Computed values

Q: What does r2SCAN+rVV10 give for PbVO₃(OH) (#7)?
A: The shear modulus is 15 GPa and the Young's modulus is 39 GPa.

Q: What does r²SCAN give for Ti₂FeCo₃GaGe (#129)?
A: The shear modulus is 109 GPa and the Young's modulus is 271 GPa.

Q: What does r²SCAN give for RbZn₃GaS₅ (#17)?
A: The shear modulus is 29 GPa and the Young's modulus is 74 GPa.

Task: estimate the r²SCAN result for K₂Lu₂HfO₆ (#12).
Answer: shear modulus 47 GPa and Young's modulus 118 GPa